Calculated properties

[optB88-vdW] PtAuAg2 (R-3m), (11-20) surface, 5.6 Å film: computed band-gap energy = 0.0 eV
[GGA-PBEsol] tetragonal Mg4Au5Cu (P4/mmm, no. 123), Cd_Mg (8-fold site), site fraction 1/16: average DOS within approximately ±0.4 eV of the Fermi level = 0.271 states/eV per atom
[PET-OMat-S (machine-learned potential)] monoclinic lanthanum diselenide(001) surface (P2_1/c, no. 14), 4.2 Å thick layer: surface energy σ = 0.4 J m-2
[DFT-LDA] rhombohedral Ca2PtSi (R3m, no. 160), Au_Pt, site fraction 1/7: average DOS within approximately ±0.4 eV of the Fermi level = 0.644 states/eV per atom
[HSE] monoclinic RbTlS(110) surface (C2/m, no. 12), 4.2 Å thick layer: electron affinity = 1.9 eV
[PET-OMat-S (machine-learned potential)] tetragonal MoPd12Sn3 (P4/mmm, no. 123), Sb_Sn (site 1 of 2), site fraction 1/6: substitution energy E_sub = 0.6 eV
[HISS+SOC] monoclinic RbK2SnSb3(010) surface (Cm, no. 8), 4.3 Å thick layer: electron affinity = 2.7 eV
[SOGGA] tetragonal cadmium diarsenide (I4_122, no. 98), Fe_As, site fraction 1/16: net spin magnetic moment per cell = 3 μ_B, max. atomic spin moment ms = 2.503 μ_B
[HISS] trigonal SrMn2F6 (P-31m, no. 162): max. atomic spin moment ms = 4.489 μ_B
[GGA-PBEsol] Cu2Ni3Sn2 (Cm), (010) surface, 3.9 Å film: surface energy σ = 1.3 J m-2
[GGA-PBEsol] Fr2Ni3S4 (Fmmm), (110) surface, 5.1 Å film: magnetic moment = 0.2 μB per atom
[SevenNet-0 (machine-learned potential)] tetragonal trinickel tetrasulfide (I4_1/amd, no. 141), Mn_Ni (4-fold site), site fraction 1/12: substitution energy E_sub = -0.2 eV
[GGA-PBEsol] SrCaAg (I4mm): computed band-gap energy = 0.0 eV
[HSE06+D3] Mg2Ga2S5 (P-3m1), sheet, 1 layer: computed band-gap energy = 2.6 eV
[r2SCAN+rVV10] tetragonal LaNiCuSi2(100) surface (P4/nmm, no. 129), 6.1 Å thick layer: average DOS within approximately ±0.2 eV of the Fermi level = 0.630 states/eV per atom
[sX-LDA] hexagonal Ca3STe2(10-10) surface (P6_3/mmc, no. 194), 11.0 Å thick layer (remark: doubtful: the cells may differ in a second way, such as a distortion that only some of them made, so their differences needn't come from the stated change): ionization potential = 4.5 eV
[r²SCAN] L12 TaRh3(111) surface (Pm-3m, no. 221), 6.7 Å thick layer: surface energy σ = 2.7 J m-2
[GGA-PBEsol] Pd2P (Fm-3m), (111) surface, 9.8 Å film: average DOS within approximately ±0.2 eV of the Fermi level = 0.582 states/eV per atom
[r²SCAN] rhombohedral K3Au3As2 (R-3m, no. 166), Mg_Au, site fraction 1/12: substitution energy E_sub = 0.3 eV
[GGA-PBEsol] VFe4Al3 (P4/mmm), Cd substituting for Al (site 2 of 2), 1 in 12 (remark: doubtful: the average over energy may be far from the value at the Fermi level itself, and can even change the other way): spin polarization near the Fermi level = -39.31 %
[GGA-PBEsol] monoclinic Fe5Ga(110) surface (C2/m, no. 12), 10.4 Å thick layer: surface energy σ = 2.9 J m-2
[vdW-DF3-opt1] Nb4MoS10 (R3m), neutral S vacancy (site 5 of 10), 45-atom cell, from the pure elements (remark: doubtful: it includes the strain energy of another functional's geometry): E_f = 2.7 eV
[HSE] monoclinic Sc5Ga2N7(001) surface (C2/m, no. 12), 13.7 Å thick layer: computed direct band gap = 2.168 eV
[GGA-PBEsol] NbRhAl2, (110) surface slab, about 8 Å thick, orientation given in the ordered crystal's axes, with ruthenium in place of the outermost aluminum: nearest-neighbor distance averaged over all atoms = 2.496 angstrom, geometric thickness (center to center of the outermost atoms) = 6.329 angstrom, nearest-neighbor distance between a substituted site and the rest of the film = 2.533 angstrom
[GGA-PBEsol] MnFeS3 (P21/m), (110) surface, 11.2 Å film (remark: doubtful): nearest-neighbor distance averaged over all atoms = 2.174 angstrom, separation of the film's two opposite outermost atomic planes = 10.01 angstrom, min. internuclear distance = 2.042 angstrom
[r²SCAN] Hf2CuAgGe4 (P-4m2): volume per atom = 17 Å3/atom
[HSE] hexagonal Y3Rh9Sn3Si2 (P-62m, no. 189), neutral Sn_Si, 34-site supercell: average DOS within approximately ±0.4 eV of the Fermi level = 0.197 states/eV per atom
[GGA-PBEsol] AlB2-type uranium diboride, neutral O_i, supercell size: 36 atoms, chemical potential limit: U-rich: E_f = -0.5 eV
[r2SCAN+SOC] trigonal Y2ScN3(11-20) surface (P-3m1, no. 164), 6.7 Å thick layer: electron affinity = 1.6 eV
[GGA-PBEsol] K2HfZrO6 (Cm): Voigt–Reuss–Hill shear modulus = 45.05 GPa, polycrystalline Young's modulus (Hill) = 118.6 GPa, highest Γ-point phonon frequency of the simulation cell = 961.4 cm-1, ΔH_mix relative to KHfO3 (C2/m) and KZrO3 (C2/m) = -0.054 meV per atom, polycrystalline Poisson's ratio ν (Hill average) = 0.316, longitudinal wave speed cL in a polycrystal = 5.673 km s⁻¹
[PET-OMAD-S (machine-learned potential)] A15 Zr3Au (Pm-3n, no. 223), neutral V_Au, supercell size: 32 atoms, chemical potential limit: Zr-rich: E_f = 2.4 eV
[PET-MAD-S 1.6 (machine-learned potential)] tetragonal La4Pt6ZnHgSn8 (I-42m, no. 121): highest Γ-point phonon frequency of the simulation cell = 201.5 cm-1